{"formula": "MgLuAlO₄", "sg": "Imma", "xc": "r²SCAN", "softest optical mode frequency at q = 0 (negative if unstable) [cm^-1]": 75.14}
{"formula": "dimagnesium germanide", "sg": "P6̄2m", "xc": "PBEsol", "volume [A^3/atom]": 19.8}